Q: What does PBE+U give for CuCrF6 (P2/c)?
A: The magnetization M is 0.00 μB per atom.

Task: estimate the r2SCAN meta-GGA result for Mo$_2$BH (I4/mcm).
Answer: magnetization M 0.00 μB per atom

Q: What does constrained RPA (on r²SCAN's bands without spin) give for Cs$_2$CoF$_6$ (Fm$\bar{3}$m) (bands: r2scan)?
A: The Hubbard parameter U of the frontier d bands in the constrained random-phase approximation is 5.8 eV, the on-site exchange interaction J of the frontier d bands in the constrained random-phase approximation is 0.40 eV, the U/W for the frontier d manifold in the constrained random-phase approximation is 1.90 and the ion-to-ion electron-transfer cost over the orbitals' spread due to hopping is 30.21.

Q: What does r2SCAN meta-GGA give for CsMgPO$_4$ (Pnma)?
A: The ΔH$_f$ is -2.73 eV per atom.